DFT results

formula & symmetry & system & theory & in-plane ρλ product [10⁻¹⁶ Ω m²] & ρ × λ parallel to the c axis [10⁻¹⁶ Ω m²] \\
\hline
ZrInGa2 & I-4m2, #119 & on the lattice of ZrInAl2 & r²SCAN & 16.03 & 17.44 \\